[DD-PBE0 on HSE06 geometries] 4H-SiC [P63mc], interstitial O next to interstitial O, 4H polytype, charge +1, spin 1/2, about Cs symmetry, nucleus: C with 4 Si at 1.87 to 1.90 Å, 2.93 Å from the atom with the most spin, mean of 2 alike (remark: this charge is never the stable one): isotropic HFCC for ¹³C = 13.1 MHz, dipolar ¹³C hyperfine coupling constant T (A∥ = a_iso + 2T) = 2.72 MHz, local spin population from Voronoi analysis = 0.023 electrons